First-principles data

| Compound | Case | Functional | Remark | Result |
|---|---|---|---|---|
| hydroxyl-covered β-Ga2O3(010) slab with 5.8 terminal and 5.8 bridging OH per nm² of surface | surface Ga atom (bonded to 4 O, and to F of the adsorbate; 1.9 Å below the adsorbate-free surface's top heavy atom) beside reacted HF (split into F (on Ga) and H2O (with OH from the slab, with no bond to the surface)), θ = 0.73 nm⁻² | r2SCAN ΔSCF on r2SCAN+rVV10 geometries | its lab check passed, but had no case like this; other products may be lower | core-level Ga 2p3/2 binding-energy shift (relative to the substrate's own line) 0.35 eV; initial-state part of the Ga 2p3/2 shift (relative to the substrate's own line) 0.06 eV; final-state (screening) part of the Ga 2p3/2 shift (relative to the substrate's own line) 0.29 eV |
| GaN(10-10) (clean surface) | surface Ga atom (bonded to 3 N, and to Cl of the adsorbate; 0.1 Å below the adsorbate-free surface's top heavy atom; one of 2 alike) beside intact adsorbed TiCl4, θ = 1.01 nm⁻² | r2SCAN ΔSCF on r2SCAN+rVV10 geometries | its lab check passed, but had no case like this; partly dissociated, with a bond stretched by over 18% | core-level Ga 2p3/2 binding-energy shift (relative to the substrate's own line) 0.97 eV; initial-state part of the Ga 2p3/2 shift (relative to the substrate's own line) 0.91 eV; final-state (screening) part of the Ga 2p3/2 shift (relative to the substrate's own line) 0.06 eV |
| In0.5Ga0.5As(110) (clean surface) | surface Ga atom (bonded to 3 As, and to O of the adsorbate; 0.6 Å below the adsorbate-free surface's top heavy atom) beside intact adsorbed H2O2, θ = 0.69 nm⁻² | HSE06 ΔSCF on r2SCAN+rVV10 geometries | its lab check passed, but had no case like this; the alloy is an ordered stand-in; at best metastable, as a reacted form is lower | core-level Ga 2p3/2 binding-energy shift (relative to the substrate's own line) 0.17 eV |